First-principles data

D022 TiAl3 (space group I4/mmm) | Meep, on r2SCAN | photomask dense-line image contrast: 91.0 % | mask-induced best-focus difference between two pitches: 14.8 nm
ordered MgTe0.25Se0.75 (space group P-43m, no. 215) | r2SCAN+rVV10 | crystal density: 3.45 g cm⁻³ | cohesive energy Ec: 3.56 eV per atom
Sc8InSe4 (space group I4/m, no. 87) | DFT-r2SCAN | net spin moment: 0.00 μB/atom
Sc3Mo4 (space group R-3m) | r2SCAN, with independent particles | film k at 365 nm: 3.26 | n (film, λ = 365 nm): 2.94
Pr3As2S (space group Immm, no. 71) | DFT-r2SCAN (remark: 4f moments left out) | net spin moment: 0.00 μB/atom
Pd5Te (space group C2/m) | r2SCAN+rVV10 | bulk modulus: 172 GPa
Na3MgTl4 (space group I4/mmm) | DFT-r2SCAN | shear modulus: 9 GPa | Young's modulus (Y): 25 GPa
ScHf3Zr2 (space group P-62m, no. 189), (21-31) surface | DFT-r2SCAN | surface energy: 1.89 J/m^2
Zr3Sn7O20 (space group Cmmm, no. 65) | DFT-HSE06 | computed Eg: 4.01 eV
BiCdO3 (space group R3, no. 146), temperature: 900, bands: hse06, doping: 19 | Boltzmann transport at a constant relaxation time (r2SCAN's bands fitted to HSE06's, with spin-orbit coupling) | S (p = 10¹⁹ cm⁻³, T = 900 K, constant τ): 635 uV/K | hole conductivity effective mass at 900 K and a carrier concentration of 10¹⁹ cm⁻³: 5.10 m0 | complexity factor at 900 K under 10¹⁹ cm⁻³ hole doping: 0.9 | maximum p-type power factor at 900 K (τ = 10 fs): 29.8 μW/(cm K²) | peak thermoelectric power factor (PF) for holes along the most favourable axis at 900 K with a constant relaxation time of 10 fs: 30.3 μW/(cm K²) | p-type power factor anisotropy at 900 K (best-axis peak over worst-axis value at the same doping): 1.0
Ba3Ga3TaSi2O14 (space group P321, no. 150), (02-21) surface | DFT-r2SCAN | surface energy: 1.10 J/m^2
TlAs3O8 (space group P-3) | HSEsol | computed Eg: 3.86 eV
Ba3BiO (space group Pm-3m, no. 221) | r2SCAN+rVV10 | crystal density: 6.67 g cm⁻³ | E_compound − E_competing phases: 25 meV atom⁻¹ | cohesive energy Ec: 4.17 eV per atom | N(EF): 0.53 per eV per atom
Pr6Ga11NbO28 (space group C2, no. 5) | DFT-r2SCAN (remark: 4f moments left out) | net spin moment: 0.00 μB/atom
Ce3Pt3Sb4 (space group I-43d), temperature: 300, mass of: Pt, mass: 58.7 | Boltzmann equation in r2SCAN, with Pt's mass set to 58.7 | off-diagonal share of the phonon thermal conductivity at 300 K from r2SCAN Boltzmann transport with one atomic species assigned a different mass: 10.08 % | r2SCAN BTE 4ph share of heat-carrying phonon scattering at T = 300 K with mass substitution on one element: 4.8 % | mean free path Λ50 at which the normalized cumulative κ_lat reaches 0.5 (r²SCAN BTE, one element's mass modified, T = 300 K): 45.2 nm | BTE-calculated LTC along the a axis at 300 K using r2SCAN with one element assigned a different mass: 3.46 W/m·K | r2SCAN lattice thermal conductivity κ_lat in the b direction at 300 K from the Boltzmann transport equation with one element's mass altered: 3.46 W/m·K | lattice thermal conductivity along the c axis at 300 K (BTE, r2SCAN, one element's mass modified): 3.46 W/m·K
Fe4CoAl2 (space group I4/mmm, no. 139) | phonons alone in PBEsol, with the spins held in order, at 300 K | phonon contribution to the electrical resistivity at 300 K: 32.13 uOhm cm | electron mean free path due to electron-phonon scattering at 300 K: 6.0 nm
Y3SnSe2 (space group C2/c) | DFT-r2SCAN | formation energy per atom: -1.68 eV per atom
Ba2TeCl2 (space group P-3m1, no. 164) | DFT-r2SCAN | crystal density: 4.20 g cm⁻³ | E_compound − E_competing phases: 9 meV atom⁻¹ | cohesive energy Ec: 4.39 eV per atom
LaMn2P2 (space group I4/mmm, no. 139), (001) surface | DFT-r2SCAN | workfunction: 2.36 eV
BaSn3S4 (space group P2_1/c, no. 14), temperature: 300 | Boltzmann equation in r2SCAN+rVV10 | average lattice thermal conductivity at 300 K from the Boltzmann transport equation with r2SCAN: 0.58 W/m·K | worst-direction phonon thermal conductivity kph at 300 K (Boltzmann transport, r2SCAN): 0.46 W/m·K | lattice thermal conductivity anisotropy ratio κ_max/κ_min at 300 K (BTE, r2SCAN): 1.61 | mean fractional phonon linewidth at T = 300 K from r²SCAN Boltzmann transport calculations: 6.19 % | off-diagonal share of the lattice thermal conductivity at 300 K from r2SCAN Boltzmann transport: 37.52 %
Cs2WO4 (space group Pnma, no. 62) | DFT-HSE06 (remark: without LO-TO splitting) | ω_max(Γ): 960 cm-1
Al2TeS2 (space group I41md) | r2SCAN+rVV10 | phononic thermal conductivity κph parallel to the crystallographic a axis at 300 K from the BTE at the r2SCAN level: 5.25 W/m·K | κ_lat,b (300 K, BTE, r2SCAN): 5.25 W/m·K | c-axis κ_lat at 300 K from first-principles Boltzmann transport (r²SCAN): 5.66 W/m·K | phonon mean-free-path at a normalised accumulated thermal conductivity of 0.5 at 300 K (Peierls–Boltzmann equation, r²SCAN): 153.5 nm | κL (avg., isotopically pure, 300 K, r2SCAN-BTE): 5.48 W/m·K | four-phonon contribution to the total scattering rate of heat-carrying phonons at 300 K (BTE, r2SCAN): 7.1 %
MgMo3S4 (space group P-1) | DD-RSH-CAM with spin-orbit coupling | computed energy by which the lowest direct gap exceeds the band gap with the DD-RSH-CAM functional: 0.12 eV
NiAs-type CuSn (space group P63/mmc) | linear response in r2SCAN | EPC constant λ: 0.35
double perovskite La2MgGeO6 | DFT-HSE06 | computed smallest direct gap: 6.24 eV | computed energy gap including spin-orbit interaction: 6.10 eV | crystal density: 6.69 g cm⁻³ | E_compound − E_competing phases: 3 meV atom⁻¹
Mg2SiO4 (space group P-3m1), (11-21) surface | DFT-r2SCAN (remark: perhaps lowered by a distortion) | surface energy: 1.70 J/m^2
Zr6RuO (space group P-1) | DFT-r2SCAN | bulk modulus: 129 GPa
chalcopyrite ZnSiP2 (space group I-42d), (101) surface | DFT-r2SCAN | surface energy: 1.05 J/m^2
Zr2Ag (space group I4/mmm, no. 139) | DFT-r2SCAN | shear modulus: 42 GPa | Young's modulus (Y): 111 GPa
rock-salt YSe (space group Fm-3m) | DFT-r2SCAN | spread of the SC gap Δ(k) over the FS (r2SCAN, incl. any SOC correction): 68 % | defect-free London length λL calculated with r2SCAN, including the spin-orbit correction if any: 43 nm | coherence length ξ of the defect-free superconductor from r2SCAN, with any correction for spin-orbit interaction: 92 nm | electron–phonon coupling constant times mean square phonon energy (r2SCAN, including any spin–orbit correction): 137 meV² | r2SCAN logarithmically averaged phonon energy ħω_log, with the spin-orbit coupling correction if any: 10.0 meV | thermodynamic critical field Hc at 0 K: 63 mT
CaRhIn (space group Pnma) | anisotropic Eliashberg theory in r2SCAN | anisotropic Eliashberg Tc (r2SCAN, with any spin-orbit correction): 0.0 K
RbAgCl4 (space group C2/c, no. 15) | r2SCAN+rVV10 | V/N: 27.8 Å^3/atom